Simulation summary

## the reaction CH3CH2CH* → CH3CH2C* + H* on Al-terminated RuAl(100)
rev-vdW-DF2 results
stretched C-H bond length in the TS geometry (bond breaking): 1.94 angstrom
imaginary frequency of the transition state (magnitude, rigid slab): 590 1/cm
net Bader charge of the adsorbate at the transition state: -1.75 e
ZPE correction to the forward barrier: -0.15 eV

## reaction Ni(acac)* → Ni(CH3C(O)CC(CH3)O)* + H* on Al/Ni-terminated NiAl(110), acac: acetylacetonate
rev-vdW-DF2 results
remark: the barrier may be too low, as DFT didn't follow the whole path
stretched C-H bond length in the TS geometry (bond breaking): 1.61 angstrom
imaginary frequency of the transition state (magnitude, rigid slab): 684 1/cm
net Bader charge of the adsorbate at the transition state: -1.09 e
ZPE correction to the forward barrier: -0.18 eV

## reaction Ru(tmm)* → Ru(CH2C(CH)CH2)* + H* on Ru(0001), tmm: trimethylenemethane
rev-vdW-DF2 results
stretched C-H bond length in the TS geometry (bond breaking): 1.57 angstrom
imaginary frequency of the transition state (magnitude, rigid slab): 807 1/cm
net Bader charge of the adsorbate at the transition state: -0.52 e
ZPE correction to the forward barrier: -0.10 eV

## surface reaction CCHCHC(O)CHC* + O* ⟶ CCHC(O)CHCC* + OH* on the Mo(110) slab
rev-vdW-DF2 results
stretched C-H bond length in the TS geometry (bond breaking): 1.61 angstrom
H···O distance in the TS geometry (bond making): 1.19 angstrom
imaginary frequency of the transition state (magnitude, rigid slab): 1411 1/cm
net Bader charge of the adsorbate at the transition state: -3.53 e
ZPE correction to the forward barrier: -0.16 eV